Computed values

interstitial O₂ in a-InGaZnO₄ (cooling rate 270 K/ps), charge -2, as a peroxide ion, with O bonded to In at 2.21 Å, In at 2.25 Å, and O bonded to Zn at 1.90 Å, Ga at 2.05 Å by r2SCAN meta-GGA (remark: a learned potential made the glass) => interatomic distance in the O–O bond 1.470 angstrom, wavenumber of the highest harmonic normal mode of the defect in a frozen host 862 cm^-1, average Bader charge of those O atoms -0.69 e